Computed values

According to detailed balance with unit sticking on r²SCAN+rVV10//rev-vdW-DF2, W(110) with adsorbed CH3CH(CH3)OH (remark: the same calculation in rev-vdW-DF2 missed its lab check on binding energies) has a log10 of the desorption rate constant in s⁻¹ (200 °C) of 4.3, a log10 of the desorption rate constant in s⁻¹ (300 °C) of 6.3 and a log10 of the desorption rate constant in s⁻¹ (400 °C) of 7.8.

At the r²SCAN+rVV10//rev-vdW-DF2 level, the dissociation of adsorbed SiBr3N(CH3)2 into adsorbed N(CH3)2 and SiBr3 on the Si-terminated (112) surface of tetragonal WSi2 (remark: not checked against measurements) shows a reaction energy (each species adsorbed separately) of -1.08 eV.

At the PBEsol level, rock salt-type ZnO:Be (8.33% of cations) (stress-free, one quasi-random Zn44Be4O48 cell) (remark: not checked against measurements) shows a lattice constant a of 4.257 Å.

According to r²SCAN ΔSCF on r²SCAN+rVV10 geometries, a surface O atom (bonded to 2 Hf, and to C of the adsorbate; 0.4 Å below the adsorbate-free surface's top heavy atom) beside reacted CF2 (split into CHF (with H from the slab, on O) and F (on Hf)) on hydroxyl-covered monoclinic HfO2(-111) with OH densities of 2.3 nm⁻² (terminal) and 2.3 nm⁻² (bridging) (coverage 0.76 per nm²) (remark: its lab check passed, but had no case like this; other products may be lower; less sure, as electrons probably drifted into a level that the hole pulls down) has a core-level O 1s binding energy (from the vacuum level of the adsorbate-free surface, calibrated to one measured line) of 538.94 eV, a core-level O 1s binding-energy shift (relative to the substrate's own line) of 3.74 eV and a final-state (screening) part of the O 1s shift (relative to the substrate's own line) of 1.37 eV.

At the PBEsol + a Boltzmann size-effect model level, palladium zinc phosphide (Pd5ZnP) [P4/mmm] (averaged over orientations, single crystal with fully diffuse surfaces) (remark: not checked against measurements; its bulk resistivity comes from a calculation that missed its lab check) shows a square-wire resistivity at 295 K (5 nm wide) of 44.7 μΩ cm, a square-wire resistivity at 295 K (10 nm wide) of 29.1 μΩ cm, a square-wire resistivity at 295 K (20 nm wide) of 21.2 μΩ cm and a square-wire resistivity at 295 K (50 nm wide) of 16.5 μΩ cm.

At the PBEsol (partly with r²SCAN force constants) + T-matrix and Boltzmann transport level, Ga on C's site in 3C-SiC [F-43m] (charge -1, no free-carrier scattering, 1e20 defects/cm³) (remark: the same calculation in r2SCAN missed its lab check on dopants that give free carriers; may not be converged in the phonon mesh) shows a lattice thermal conductivity at 300 K (with only the defect's mass change) of 226 W/(m K).

At the r2SCAN level, vanadium (V, which isn't a vacancy) on Ti's site in anatase TiO2 [I41/amd] (charge +1, atom: Ti with 6 O at 1.91 to 2.09 Å, 3.0 Å from the defect) shows a Bader charge of Ti (ground state) of 2.33 e and a change in the Bader charge of Ti (from the perfect crystal) of 0.00 e.

According to HSE06 on r²SCAN geometries, an O atom (bonded to 2 In and 1 Ga; 2.77 Å from the defect) at an O vacancy holding two H (charge +2; as one H on metal and a hydroxyl; the missing O was bonded to 2 In, 1 Ga and 1 Zn; nearest metals Ga at 1.7 Å, In at 2.2 Å, Zn at 2.6 Å, In at 2.7 Å and Ga at 3.7 Å) in amorphous phase of In-Ga-Zn-O with 1:3:2 cation stoichiometry (remark: such values missed their lab check; a learned potential made the glass) has a quadrupole coupling C_Q of ¹⁷O of 3.53 MHz.

According to G0W0@r²SCAN + r²SCAN relaxation energies, interstitial Ni in β-Ga2O3 [C2/m] (remark: a lower state may be missing; less sure for a partly filled d or f shell; the host's gap may be too narrow; not converged with the cell's size; not checked against measurements) has a transition level above valence band (+1/0) of 4.26 eV.

At the HSE06 ΔSCF on r²SCAN+rVV10 geometries level, an F atom (bonded to C, and to Al of the surface) of intact adsorbed CH2F2 on amorphous Al2O3 bearing 7.2 OH groups per square nanometer (coverage 0.90 per nm²) (remark: not checked against measurements; one small patch, and a learned potential made the glass; the surface is metastable, as it has a lower form) shows a core-level F 1s binding-energy shift (relative to F bonded to C in gaseous CH2F2) of -0.16 eV.

According to HSE06, a vacancy of In next to interstitial H in bixbyite In2O3 [Ia-3] (charge -1, spin 1/2, on the In site with 6 O at a mean 2.19 Å, about C1 symmetry, nucleus: In with 6 O at 2.13 to 2.25 Å, 2.25 Å from the atom with the most spin) (remark: this charge is never the stable one) has a quadrupole coupling eQVzz/h of ¹¹⁵In of 167 MHz, a field-gradient asymmetry η of 0.86, a net spin on the atom (in its Voronoi cell) of -0.006 electrons, a net s spin on the atom (in its PAW sphere) of -0.003 electrons, a net p spin on the atom (in its PAW sphere) of -0.005 electrons and a net d spin on the atom (in its PAW sphere) of -0.001 electrons.

According to r²SCAN with semicore states, an O atom (bonded to 2 Ga and 1 Zn at 1.88 to 1.99 Å) in amorphous phase of In-Ga-Zn-O with 2:1:2 cation stoichiometry (defect-free, quenched sample 1) (remark: such values missed their lab check; a learned potential made the glass) has a quadrupole coupling C_Q of ¹⁷O of 4.53 MHz.